DFT results

rVV10 gives a neutral Ti-on-Sn antisite in TiSnS4 (space group P-3m1) (36-atom cell, from the pure elements) a formation energy E_f of -2.42 eV.
GGA-PBEsol gives a neutral Ga-on-Al antisite (site 1 of 2) in GaAl5P6 (space group P31m) (36-atom cell, from the pure elements) a formation energy E_f of 0.37 eV.
HSE gives a neutral Y monovacancy (next to 12 Ni and 4 Y) in rhombohedral Y3HfNi8 (space group R3m, No. 160) (vs. pure elements, 36 atoms/cell) (remark: doubtful: it includes the strain energy of another functional's geometry) a formation energy E_f of -0.97 eV.
MACE-MPA-0 (machine-learned potential) predicts that a neutral In monovacancy (site 2 of 2) in trigonal In2GaN3 (space group P31m, No. 157) (vs. pure elements, 36 atoms/cell) has a formation energy E_f of 3.99 eV.
HSE predicts that a neutral Au-on-Ni antisite in NiAu2Zn (space group P4/mmm) (32-atom cell, from the pure elements) (remark: doubtful: it includes the strain energy of another functional's geometry) has a formation energy E_f of -0.01 eV.
HSE predicts that a neutral Ti monovacancy (site 2 of 2) in rhombohedral Ti2VRuO6 (space group R3, No. 146) (vs. pure elements, 40 atoms/cell) (remark: doubtful: it includes the strain energy of another functional's geometry) has a formation energy E_f of 3.34 eV.
GGA-PBEsol gives the neutral C interstitial in triclinic HfNiZn11 (space group P-1, No. 2) (vs. pure elements, 26 atoms/cell) a formation energy E_f of 1.70 eV.
r²SCAN predicts that a neutral Nb monovacancy (next to 6 Nb, 5 Si and 4 Ti) in monoclinic Ti5Nb5Si6 (space group Cm, No. 8) (vs. pure elements, 48 atoms/cell) has a formation energy E_f of 3.15 eV.
HSE predicts that a neutral Cs monovacancy in orthorhombic ordered Cs0.5Rb0.5S (space group Imm2, No. 44) (vs. pure elements, 32 atoms/cell) (remark: doubtful: it includes the strain energy of another functional's geometry) has a formation energy E_f of 3.09 eV.
TM predicts that a neutral As monovacancy (next to 2 Ni, 2 Pd and 3 Zr) in monoclinic Zr3PdNi3As4 (space group Pm, No. 6) (vs. pure elements, 33 atoms/cell) (remark: doubtful: it includes the strain energy of another functional's geometry) has a formation energy E_f of 3.53 eV.
GGA-PBEsol gives a neutral Se-on-Pb antisite defect (site 3 of 4) in orthorhombic ordered PbS0.75Se0.25 (space group Cmmm, No. 65) (vs. pure elements, 32 atoms/cell) a formation energy E_f of 2.27 eV.
r²SCAN predicts that a neutral Ga vacancy in LaPdGa2Al4 (space group P4/mmm) (32-atom cell, from the pure elements) (remark: doubtful) has a formation energy E_f of 1.90 eV.